{"formula": "wurtzite zinc(II) oxide", "case": "N interstitial (N_i), total magnetic moment 1 μB for q = +2 and 2 μB for q = +1, metastable configuration at q = +2", "xc": "HISS", "remark": "one charge is never the lowest (negative U); this method missed its lab check", "(2+/+) defect level above the top of the valence band [eV]": 0.36, "(2+/+) defect level below the bottom of the conduction band [eV]": 3.10}
{"formula": "InAl7N8", "sg": "Cm", "case": "Sb on Al's site, an ordered alloy, on the 2a site with 4 N neighbours at a mean 1.91 Å", "xc": "DD-RSH-CAM", "remark": "a charge may not be stable", "(2+/+) defect level above the top of the valence band [eV]": 3.33, "(2+/+) defect level below the bottom of the conduction band [eV]": 1.89, "(+/0) defect level above the top of the valence band [eV]": 3.42, "(+/0) defect level below the bottom of the conduction band [eV]": 1.81, "(0/-) defect level above the top of the valence band [eV]": 4.96, "(0/-) defect level below the bottom of the conduction band [eV]": 0.27}
{"formula": "rutile magnesium fluoride", "sg": "P42/mnm, No. 136", "case": "Ta on the Mg site (Ta_Mg)", "xc": "G₀W₀@r2SCAN + r2SCAN relaxation energies", "remark": "spin-orbit coupling matters here, and is left out; less sure for a partly filled d or f shell; an unsure finite-size correction; the host's gap may be too narrow; not converged with the cell's size; not checked against measurements", "(3+/2+) defect level above the top of the valence band [eV]": 4.50}
{"formula": "CuAu-ordered AlGaAs2", "case": "C on the Ga site (C_Ga), ordered alloy", "xc": "HSE06", "remark": "this method missed its lab check", "(+/0) defect level above the top of the valence band [eV]": 1.27, "(+/0) defect level below the bottom of the conduction band [eV]": 0.57, "(0/-) defect level above the top of the valence band [eV]": 1.54, "(0/-) defect level below the bottom of the conduction band [eV]": 0.30}
{"formula": "3C-silicon carbide", "sg": "F-43m, No. 216", "case": "W on the Si site (W_Si)", "expt.": "SiC (4H, P63mc): defect level below the conduction band = 1.45 eV (for W, deep donor (+/0), approximate optical photoionization threshold, photo-induced absorption threshold)", "xc": "r2SCAN with HSE06 band edges", "remark": "spin-orbit coupling matters here, and is left out; less sure for a partly filled d or f shell", "(2+/+) defect level above the top of the valence band [eV]": 1.28, "(2+/+) defect level below the bottom of the conduction band [eV]": 0.95, "(+/0) defect level above the top of the valence band [eV]": 1.88, "(+/0) defect level below the bottom of the conduction band [eV]": 0.35}
{"formula": "an adatom of B on free-standing monolayer h-BN", "xc": "r2SCAN+rVV10 + spin-orbit coupling", "remark": "such values missed their lab check", "(+/0) defect level above the top of the valence band [eV]": 1.40, "ε(+1/0) vs. vacuum [eV]": -4.64, "(0/-) defect level above the top of the valence band [eV]": 3.85, "ε(0/-1) vs. vacuum [eV]": -2.19}
{"formula": "beta-silicon nitride", "case": "complex formed by a vacant N site and Mg on the Si site (Va_N–Mg_Si), N sublattice position coordinated by 3 Si atoms, mean separation 1.74 Å, total spin magnetization 1 μB (charge state -2), 0 μB (charge state -3)", "xc": "r2SCAN", "remark": "the pair isn't bound at some charges; this method missed its lab check", "(2-/3-) defect level above the top of the valence band [eV]": 4.32, "(2-/3-) defect level below the bottom of the conduction band [eV]": 0.67}
{"formula": "GeSi3", "sg": "P-4m2, No. 115", "case": "S on the Ge site (S_Ge), ordered alloy", "xc": "DD-RSH-CAM", "remark": "a less sure level; a charge may not be stable; this method missed its lab check", "(2+/+) defect level above the top of the valence band [eV]": 0.34, "(2+/+) defect level below the bottom of the conduction band [eV]": 0.55}
{"formula": "hexagonal gallium(III) nitride", "case": "Mo on the Ga site (Mo_Ga), total magnetic moment 0 μB for q = +3 and 1 μB for q = +2", "xc": "DD-r2SCAN", "(3+/2+) defect level above the top of the valence band [eV]": 1.01, "(3+/2+) defect level below the bottom of the conduction band [eV]": 2.68}
{"formula": "HfZrO4 (HZO)", "sg": "Pc, No. 7", "case": "W on the Hf site (W_Hf), total magnetic moment 2 μB for q = -2 and 1 μB for q = -3", "xc": "r2SCAN", "remark": "one charge is never the lowest (negative U); this method missed its lab check", "(2-/3-) defect level above the top of the valence band [eV]": 4.13, "(2-/3-) defect level below the bottom of the conduction band [eV]": 0.34}
{"formula": "ferroelectric LN", "sg": "R3c, No. 161", "case": "Zn on the Nb site (Zn_Nb)", "xc": "r2SCAN with HSE06 band edges", "remark": "the host's gap is unsure; the carriers probably lie mostly on the host's atoms", "(2+/+) defect level above the top of the valence band [eV]": 1.54, "(2+/+) defect level below the bottom of the conduction band [eV]": 3.49, "(+/3-) defect level above the top of the valence band [eV]": 1.72, "(+/3-) defect level below the bottom of the conduction band [eV]": 3.31}
{"formula": "monoclinic hafnium dioxide", "sg": "P21/c, No. 14", "case": "complex formed by a H interstitial and a F interstitial (H_i–F_i), minimum-energy configuration at every charge state", "xc": "DD-r2SCAN", "remark": "not checked against measurements", "(+/0) defect level above the top of the valence band [eV]": 1.45, "pressure coefficient of ε(+1/0) − E_V [meV/GPa]": 23, "pressure coefficient of the (+1/0) transition level relative to the conduction band, as depth below the CBM [meV/GPa]": -15}
{"formula": "rhombohedral bismuth(III) telluride", "case": "Cu on the Bi site (Cu_Bi)", "xc": "DD-RSH-CAM + a hydrogenic model with r2SCAN's band mass", "remark": "spin-orbit coupling matters here, and is left out; less sure for a partly filled d or f shell; this method missed its lab check", "(0/-) defect level above the top of the valence band [eV]": 0.00, "(0/-) defect level below the bottom of the conduction band [eV]": 0.70, "(-/2-) defect level above the top of the valence band [eV]": 0.00, "(-/2-) defect level below the bottom of the conduction band [eV]": 0.70}
{"formula": "silicon-I", "case": "complex formed by a F interstitial and substitutional C (F_i–C_Si), minimum-energy configuration at every charge state", "xc": "HSE06", "(+/-) defect level above the top of the valence band [eV]": 0.86, "pressure coefficient of ε(+1/-1) − E_V [meV/GPa]": -19, "pressure coefficient of the (+1/-1) transition level relative to the conduction band, as depth below the CBM [meV/GPa]": 2}
{"formula": "α-aluminium oxide", "case": "N interstitial (N_i)", "xc": "HSE06", "remark": "a lower state may be missing; the host's gap may be too narrow; this method missed its lab check", "(3+/0) defect level above the top of the valence band [eV]": 2.41, "(3+/0) defect level below the bottom of the conduction band [eV]": 5.70, "(0/-) defect level above the top of the valence band [eV]": 3.84, "(0/-) defect level below the bottom of the conduction band [eV]": 4.27}
{"formula": "Al7GaN8", "sg": "Cm, No. 8", "case": "Sb on the Ga site (Sb_Ga), ordered alloy", "xc": "r2SCAN with HSE06 band edges", "remark": "an unsure finite-size correction; a charge may not be stable; the host's gap may be too narrow", "(2+/+) defect level above the top of the valence band [eV]": 3.12, "(2+/+) defect level below the bottom of the conduction band [eV]": 2.11}